Calculations on the reaction Hf(MeCp)2Me(OMe) → Hf(MeCp)2(OMe)* + Me* (opening one of the surface's Si-O bonds; Hf(MeCp)2Me(OMe) = methoxo(methyl)bis(methylcyclopentadienyl)hafnium) on amorphous SiO2 with 4.1 Si-CH3 per nm² (1.45 nm² cell, gas at 10 Pa) with transition-state theory on r²SCAN+rVV10 (remark: this method missed its lab check on sticking probabilities; a lower path may exist; may include the release of crowding strain; one patch of a glass that a learned potential made; the slab may have a lower form) yield a log10 of the net rate per site in s⁻¹, ignoring competing reactions (150 °C) of -20.7, a log10 of the net rate per site in s⁻¹, ignoring competing reactions (250 °C) of -17.5, a log10 of the net rate per site in s⁻¹, ignoring competing reactions (350 °C) of -15.3 and a log10 of the net rate per site in s⁻¹, ignoring competing reactions (450 °C) of -13.7.
With transition-state theory on rev-vdW-DF2//r²SCAN+rVV10, we obtain for the reaction TiCl4 → TiCl4* (between the inhibitors) at a full inhibitor layer of butanethiol (bound by BuSH → C4H9S* + ½ H2; 5.7 per nm²), less one molecule per cell, on bare Ru(0001) (1.57 nm² cell, gas at 10 Pa) (remark: not checked against measurements; each molecule is taken to wait as the bound ion; from a constrained structure, not a true saddle; the adsorbed precursor is ionized, so this holds only at about one per cell; the inhibitors move aside, over an unknown barrier; the top may be a constrained point on the way into the layer; with estimated vibrations) a log10 of the net rate per site in s⁻¹, ignoring competing reactions (150 °C) of -1.6, a log10 of the net rate per site in s⁻¹, ignoring competing reactions (250 °C) of -1.3 and a log10 of the net rate per site in s⁻¹, ignoring competing reactions (350 °C) of -1.1.
Calculations on the reaction N-H* + MoO2Cl2 → N-MoO2Cl* + HCl at a full inhibitor layer of pivalic acid (bound by tBuCOOH + NH2* → C5H9O2* + NH3; 3.4 per nm²) on amorphous Si3N4 with 4.3 NH2 and 4.3 NH per nm² (1.16 nm² cell, gas at 10 Pa) with transition-state theory on r²SCAN+rVV10 (remark: not checked against measurements; from a constrained structure, not a true saddle; its edge-sharing tetrahedra may be unusually reactive; one patch of a glass that a learned potential made; the final products' energy is unknown; the slab has a lower form; with estimated vibrations) yield a log10 of the net rate per site in s⁻¹, ignoring competing reactions (250 °C) of -29.6, a log10 of the net rate per site in s⁻¹, ignoring competing reactions (400 °C) of -23.1 and a log10 of the net rate per site in s⁻¹, ignoring competing reactions (550 °C) of -18.9.
Calculations on the reaction Mo(CO)6 → Mo(CO)6* (between the inhibitors) at a full inhibitor layer of 2,2,6,6-tetramethyl-3,5-heptanedione (enol) (bound by Hthd → C11H19O2* + ½ H2; 1.3 per nm²) on bare W(110) (1.48 nm² cell, gas at 10 Pa) with transition-state theory on r²SCAN+rVV10 (remark: not checked against measurements; from a constrained structure, not a true saddle; its electronic state is in doubt; the top may be a constrained point on the way into the layer; with estimated vibrations) yield a log10 of the net rate per site in s⁻¹, ignoring competing reactions (150 °C) of -8.6, a log10 of the net rate per site in s⁻¹, ignoring competing reactions (250 °C) of -7.4 and a log10 of the net rate per site in s⁻¹, ignoring competing reactions (350 °C) of -6.5.